First-principles data

When the gas-phase ligand exchange AlH(CH3)Cl + AlH3 → AlH2Cl + AlH2(CH3) is calculated with collision theory for hard spheres 5 Å across (remark: not checked against measurements; no saddle was found, and the real rate may be far lower; the pair may be trapped as a complex), the log10 of an upper limit on the rate constant (cm³ molecule⁻¹ s⁻¹) at 100 °C in the high-pressure limit is -9.8, the log10 of an upper limit on the rate constant (cm³ molecule⁻¹ s⁻¹) at 200 °C in the high-pressure limit is -9.7, the log10 of an upper limit on the rate constant (cm³ molecule⁻¹ s⁻¹) at 300 °C in the high-pressure limit is -9.6 and the log10 of an upper limit on the rate constant (cm³ molecule⁻¹ s⁻¹) at 400 °C in the high-pressure limit is -9.5.
When P6_3mc ZnO with a substitutional I_O concentration of 5.9×10²⁰ cm⁻³ (1.39% of O sites) (periodic array of neutral dopants, at the undoped r2SCAN lattice, no spin-orbit coupling) is calculated with LAK on r2SCAN geometries (remark: not checked against measurements), the number of delocalised electrons contributed per dopant is 1.
When polar Pca2₁ Hf0.5Zr0.5O2 containing Ba on 3.12% of cation sites together with compensating O-site vacancies on 1.56% of O sites ((001) film at +2% biaxial strain, one quasi-random Zr16Hf15BaO63 cell, uniform polarization reversal with oxygen crossing the cation planes, through Pbcm) is calculated with DFT-r2SCAN (remark: the same calculation in r2SCAN+rVV10 missed its lab check; real films switch at far lower fields), the intrinsic coercive field from max. dE/dP along the path, forward switching is 16.7 MV/cm and the intrinsic coercive field from the maximum slope of the switching path, backward is 16.6 MV/cm.
We ran PBEsol ΔSCF on r2SCAN geometries on a Pt-on-Hf substitution in ordered Hf0.5Zr0.5O2 (Pc) (polar orthorhombic phase, Hf and Zr in alternate (001) planes, charge -4, atom: Pt with 3 O at 2.03 to 2.40 Å, 1 Hf at 2.61 Å and 2 Zr at 2.73 to 2.89 Å, part of the defect) (remark: such values missed their lab check, which had only other elements) and found that its ΔE_B(Pt 4f) relative to Pt_Hf (q = -2) is -1.87 eV.
When the fragmentation of surface-bound Si3H8 into SiH3SiH2 and SiH3 adsorbates on Si-terminated CoSi2(111) after preadsorption of 9.0 × 10¹⁴ Cl atoms/cm² (1.12 nm² cell) is calculated with RPBE//rev-vdW-DF2 (remark: the layer rearranges into a higher form than its reference, and a lower one may exist; an adsorbed state may be short-lived; the surface itself rearranges; may include a further rebuilding of the surface; only an estimate, as no saddle converged; the top lies below the separated reactants or products), the E_TS − E(separately adsorbed products) is -0.96 eV.
We ran DFT-r2SCAN on a Zn atom (neighbours O at 1.89, 1.98, 2.04 and 2.07 Å; nearest metal Ga at 2.70 Å; 3.66 Å from the defect) at an O vacancy (charge +2; the missing O was bonded to 2 In and 1 Ga; nearest metals In at 2.3 Å, In at 2.3 Å, Ga at 3.2 Å, Ga at 3.3 Å and Ga at 3.3 Å) in In-Ga-Zn oxide (amorphous, 1:1:2 metal atomic ratio) (remark: such values missed their lab check; a learned potential made the glass; includes a lasting rearrangement of the glass) and found that its QCC C_Q for Zn-67 is -24.8 MHz and its electric-field-gradient (EFG) asymmetry η is 0.67.
We ran r2SCAN+rVV10 on rescaled rev-vdW-DF2 geometries on outward diffusion of S at the Ti(0001) surface (1.9 S atoms/nm², from its most stable site 2.15 to 4.3 Å deep to that up to 2.15 Å deep) (remark: not checked against measurements; magnetic, but relaxed without spin) and found that its overall energy barrier without zero-point correction is 1.74 eV.
We ran HSE06 ΔSCF on an O atom (bonded to 1 Ga at 1.84 Å, 2 Zn at 1.95 to 2.05 Å and 1 In at 2.21 Å; 3.0 Å from the defect's centre; 4.1 Å into the amorphous InGaZn4O7 from the interface) at C on O's site with added H (charge 0; spin moment 1 μB; 1.4 Å into the amorphous InGaZn4O7 from the interface) in a stack of non-crystalline Al2O3 layer over a non-crystalline InGaZn4O7 underlayer (remark: atoms' shifts narrowly missed their lab check; one small model of the interface; the mean of any spin-split line; includes a wider rearrangement of the stack; atoms move off their sites) and found that its O 1s core-level shift relative to the same atom in the defect-free structure is 0.63 eV.
We ran PBEsol on HSE06 geometries on a Nb-on-Hf substitution paired with an Y-on-Hf substitution in monoclinic hafnium(IV) oxide (charge +1, spin 1/2, about C1 symmetry) and found that its N↑ − N↓ summed over all Hf atoms is -0.04 electrons, its N↑ − N↓ summed over all Nb atoms is 0.00 electrons, its N↑ − N↓ summed over all O atoms is 1.05 electrons and its N↑ − N↓ summed over all Y atoms is 0.00 electrons.
When an Al-on-Si substitution paired with a Mg-on-Si substitution in 4H-carborundum (4H polytype, charge -1, spin 1, on the hexagonal site of Si and the quasi-cubic site of Si, about Cs symmetry, nucleus: Si with 4 C at 1.82 to 1.90 Å, 1.82 Å from the atom with the most spin, mean of 2 alike) is calculated with PBEsol on HSE06 geometries (remark: the isotropic part lacks core polarization), the Si-29 contact hyperfine constant is 9.66 MHz and the silicon-29 dipolar hyperfine coupling constant (A∥ − A_iso)/2 is 0.12 MHz.
When a Cl atom (bonded to W) of intact adsorbed WCl5 on bare cubic TaN(100), distorted (coverage 0.65 per nm²) is calculated with r2SCAN ΔSCF on r2SCAN+rVV10 geometries (remark: not checked against measurements; the thin slab distorts; the surface is metastable, as it has a lower form; the slab is probably too thin, so it may be 0.4 eV off), the ΔBE(Cl 2p3/2) vs. Cl bonded to H in HCl(g) (adsorbate-free surface work function Φ added) is -6.47 eV, the Cl 2p3/2 BE shift, initial-state part (adsorbate-free surface WF added, reference: Cl bonded to H in gas-phase HCl) is -3.01 eV and the Cl 2p3/2 BE shift due to final-state effects, referenced to Cl bound to H in HCl vapor (WF of the adsorbate-free surface added to the BE) is -3.46 eV.
When one Cs atom on free-standing monolayer 1H-WSe2 with a vacancy of one W and all its six Se neighbours (where it lands) is calculated with r2SCAN+rVV10 (remark: this method missed its lab check), the normal distance to the central plane of the 2D layer is 2.93 Å.